First-principles data

We ran PET-OMAD-S (machine-learned potential) on AlCuSSe [C2/m] (remark: without LO-TO splitting) and found that its highest-frequency Γ mode without LO–TO splitting is 387 cm-1.

We ran MACE-MPA-0 (machine-learned potential) on PtGaAlTl6O8 [#216] and found that its V/N is 17.0 Å3/atom.

When Ir3CuAl6 [P3m1] (on the lattice of Ni3CuAl6) is calculated with rMS-RPBEl, the mean density of states in a window of roughly ±0.2 eV centred on E_F is 0.374 states/eV per atom.

We ran DFT (LDA) on NaKRbSb [#164] and found that its electron band mass is 0.12 m0.

We ran DFT-PBEsol on CdPbSTe [#160] (ε_biax = -3% in the (0001) plane) and found that its computed energy band gap is 0.00 eV.

When AlNaSe2 [#122] is calculated with SCAN+rVV10, the hole effective mass (harmonic mean over directions) is 0.638 m0.

We ran SCAN on FeCoNi6B4 [Amm2] (at 12 GPa) and found that its total magnetic moment per atom is 0.36 Bohr magnetons per atom.

We ran DFT-r2SCAN on VSrSb2 [#166] and found that its total magnetic moment per atom is 0.37 Bohr magnetons per atom.

We ran DFT-r2SCAN on Zn3Cd2S4Te [#160] and found that its crystallographic density D_x is 4.795 g/cm^3, its mean nearest-neighbour distance is 2.415 angstrom, its lattice constant a is 4.016 angstrom, its lattice constant c is 50.35 angstrom and its average distance from the Cd site to the atoms in its nearest-neighbour shell is 2.609 angstrom.

When IrSr3O6 [#225] (same cell size and shape as Ba3IrO6) is calculated with DFT-HSE06, the maximum local spin moment is 1.762 μB.

When ZrCsI3 [#194] is calculated with MACE-MPA-0 (machine-learned potential), the frequency of the lowest Γ-point optical mode (negative values denote imaginary frequencies) is -33.12 cm-1.

We ran WC on MnScCsI6 [#149] (ε_biax = +1.5% in the (0001) plane) and found that its maximum local spin moment is 4.401 μB.

We ran r²SCAN+SOC on BiPt [#194] (same cell size and shape as PtSb) and found that its mean density of states in a window of roughly ±0.2 eV centred on E_F is 0.438 states/eV per atom.

When Ca2SrBaAs2O [#107] is calculated with SevenNet-l3i5 (machine-learned potential), the elastic modulus C44 is 21.35 GPa, the Poisson's ratio ν_H in the Hill approximation is 0.257, the longitudinal acoustic velocity (polycrystalline average) is 4.386 km/s, the polycrystalline shear wave velocity is 2.508 km/s and the Debye temperature derived from elastic moduli is 279.2 K.

We ran DFT-HSE06 on Fe3U2Ge [#194] (remark: doubtful: a missing or small moment may come from starting with too little spin, or none) and found that its mean density of states in a window of roughly ±0.4 eV centred on E_F is 0.694 states/eV per atom.

When CdZnSe2 [P3m1] is calculated with PET-OMat-S+D3(BJ) (machine-learned potential) (remark: without LO-TO splitting), the highest-frequency Γ mode without LO–TO splitting is 210 cm-1.